DFT results

| Crystal | Symmetry | System | Functional | Remark | Result |
|---|---|---|---|---|---|
| intermetallic Hf2PdNi9 | P4/mmm | neutral Ni vacancy (site 3 of 4), 48-atom cell | r²SCAN | - | density of states within about 0.4 eV of the Fermi energy 0.775 states/eV per atom; spin polarisation near the Fermi level -47.15 %; total spin magnetic moment of the cell 8.927 μ_B; maximum site-projected spin moment 0.791 μ_B |
| Ga4NP2As | P3m1 | (11-20) slab, 9.3 Å film | r²SCAN | doubtful: the cells may differ in a second way, such as a distortion that only some of them made, so their differences needn't come from the stated change | calculated E_gap 1.39 eV |
| IrPTe | Pca2_1 | (010) slab, 12.1 Å film | HISS | - | conduction band minimum below the vacuum level 4.07 eV |
| Ir3Zn | I4/mmm | Ag substituting for Zn, 1 in 8 | PET-OMAD-S (machine-learned potential) | - | substitution energy 1.60 eV |
| Cs2Rb2OAt2 | I4/mmm | (100) slab, 8.5 Å film | LDA | - | calculated E_gap 0.31 eV |
| Ba2Mg3Si4 | P-1 | Zr substituting for Ba (14-fold site), 1 in 8 | MS0 | - | density of states within about 0.4 eV of the Fermi energy 0.301 states/eV per atom |
| intermetallic TiNbMo4Ru2 | R-3m | (10-10) slab, 6.4 Å film | HSE12s | doubtful: it includes the strain energy of another functional's geometry | surface energy σ 2.79 J/m^2 |
| Ce2Cu2In | P4/mbm | - | r²SCAN | - | enthalpy of formation -0.25 eV per atom |
| MnBi2S4 | I41/amd | Cd substituting for Bi, 1 in 8 | HSE | doubtful | total spin magnetic moment of the cell 0.500 μ_B; maximum site-projected spin moment 4.358 μ_B |
| Ge2Si | C222_1 | P atom occupying a Ge lattice site (site 2 of 3), 1 in 32 | r²SCAN | - | lattice parameter along the a axis 8.274 Å; unit-cell parameter b 8.307 Å; lattice parameter c 6.947 Å; average distance from the dopant site to its 4 nearest neighbors 2.406 Å; volume change per atom -0.249 % |
| hafnium zirconium tin sulfide (Hf2ZrSnS8) | C2/m | nanosheet, 3 layers | optB86b-vdW | - | E_vac − E_VBM 6.64 eV |
| wurtzite CdTe | P6_3mc | Fe atom occupying a Cd lattice site, 1 in 18 | TASK | - | total spin magnetic moment of the cell 4 μ_B; maximum site-projected spin moment 3.547 μ_B |